| Crystal | Symmetry | System | Functional | Remark | Result |
|---|---|---|---|---|---|
| tetragonal Ca$_{2}$CuFeO$_{3}$S (001) | P4/nmm, #129 | top layer half a plane of Cu, then S, from the bulk band edges | r2SCAN | - | ionization potential 5.15 eV |
| α-gallium(III) nitride | - | Li$_{\mathrm{Ga}}$–Zn$_{\mathrm{Ga}}$ | HSE06 | the host may rearrange around Li_Ga–Zn_Ga(+1); a lower state of Li_Ga–Zn_Ga(+1) may be missing; the host may rearrange around Li_Ga–Zn_Ga(0) | transition level above valence band (+1/0) 0.58 eV; transition level below conduction band (+1/0) 2.62 eV |
| tetragonal Ba$_{2}$Sc$_{2}$Bi$_{2}$S (101) | I4/mmm, #139 | top layer half a plane of ScS, then Ba | r2SCAN+rVV10 | - | surface energy 0.75 J/m² |
| BaGa2B2O7 | Cmcm | (100) surface, ending in half a plane of BaO over B | r2SCAN | - | surface energy 1.08 J/m² |